tetragonal K5PtAgO2 [P4/mmm] by MACE-MPA-0 (machine-learned potential) -> C44 8.21 GPa, Poisson's ratio (Voigt–Reuss–Hill average) 0.245, longitudinal wave velocity of the polycrystalline aggregate 3.227 km/s, transverse wave speed cT in a polycrystalline solid 1.876 km/s, Debye temperature (elastic) 198.7 K
trigonal Cd2HgSe2Te [P3m1] by PBEsol -> C44 12.41 GPa, Poisson's ratio (Voigt–Reuss–Hill average) 0.365, longitudinal wave velocity of the polycrystalline aggregate 3.212 km/s, transverse wave speed cT in a polycrystalline solid 1.481 km/s, Debye temperature (elastic) 159.3 K
tetragonal BaCu2AlS4 [I-42m] by SevenNet-0 (machine-learned potential) -> C44 17.89 GPa, Poisson's ratio (Voigt–Reuss–Hill average) 0.352, longitudinal wave velocity of the polycrystalline aggregate 4.318 km/s, transverse wave speed cT in a polycrystalline solid 2.064 km/s, Debye temperature (elastic) 248.4 K
hexagonal Mg3La3RuPd2 [P-62m] by PET-OMat-S (machine-learned potential) -> C44 28.91 GPa, Poisson's ratio (Voigt–Reuss–Hill average) 0.381, longitudinal wave velocity of the polycrystalline aggregate 3.587 km/s, transverse wave speed cT in a polycrystalline solid 1.573 km/s, Debye temperature (elastic) 184.1 K
rhombohedral Ga5NAs3Bi [R3m] by PET-OMat-S (machine-learned potential) -> C44 22.25 GPa, Poisson's ratio (Voigt–Reuss–Hill average) 0.365, longitudinal wave velocity of the polycrystalline aggregate 3.644 km/s, transverse wave speed cT in a polycrystalline solid 1.680 km/s, Debye temperature (elastic) 198.1 K
hexagonal Lu6PdIn2 [P-62m] by PET-OMat-S (machine-learned potential) -> C44 32.54 GPa, Poisson's ratio (Voigt–Reuss–Hill average) 0.305, longitudinal wave velocity of the polycrystalline aggregate 3.014 km/s, transverse wave speed cT in a polycrystalline solid 1.597 km/s, Debye temperature (elastic) 179.1 K
tetragonal NiSn2 [I4/mcm] by MACE-MPA-0 (machine-learned potential) -> C44 23.34 GPa, Poisson's ratio (Voigt–Reuss–Hill average) 0.339, longitudinal wave velocity of the polycrystalline aggregate 3.998 km/s, transverse wave speed cT in a polycrystalline solid 1.974 km/s, Debye temperature (elastic) 245.5 K
rhombohedral Zn2Fe3Ge [R-3m] by PET-OMat-S (machine-learned potential) -> C44 53.76 GPa, Poisson's ratio (Voigt–Reuss–Hill average) 0.318, longitudinal wave velocity of the polycrystalline aggregate 5.104 km/s, transverse wave speed cT in a polycrystalline solid 2.638 km/s, Debye temperature (elastic) 369.0 K
In2Al5As4P3 [R3m] by PET-OMat-S (machine-learned potential) -> C44 32.84 GPa, Poisson's ratio (Voigt–Reuss–Hill average) 0.262, Vickers hardness HV from an empirical formula 5.603 GPa, longitudinal wave velocity of the polycrystalline aggregate 5.539 km/s, transverse wave speed cT in a polycrystalline solid 3.144 km/s, Debye temperature (elastic) 361.2 K
tetragonal CrPt3 [I4/mmm] by SevenNet-l3i5 (machine-learned potential) -> C44 106.9 GPa, Poisson's ratio (Voigt–Reuss–Hill average) 0.339, longitudinal wave velocity of the polycrystalline aggregate 4.446 km/s, transverse wave speed cT in a polycrystalline solid 2.196 km/s, Debye temperature (elastic) 296.8 K
tetragonal In4GeSb2Se [I-42m] by r²SCAN -> C44 28.39 GPa, Poisson's ratio (Voigt–Reuss–Hill average) 0.292, longitudinal wave velocity of the polycrystalline aggregate 3.680 km/s, transverse wave speed cT in a polycrystalline solid 1.996 km/s, Debye temperature (elastic) 207.8 K
tetragonal Ru2NiGe2 [I4mm] by MACE-MPA-0 (machine-learned potential) -> C44 70.98 GPa, Poisson's ratio (Voigt–Reuss–Hill average) 0.347, longitudinal wave velocity of the polycrystalline aggregate 5.597 km/s, transverse wave speed cT in a polycrystalline solid 2.711 km/s, Debye temperature (elastic) 383.2 K